compound, symmetry, method, remark, hole effective mass mh* harmonically averaged over directions [m0]
GdY3O4F4, No. 8, HSE, doubtful, 2.652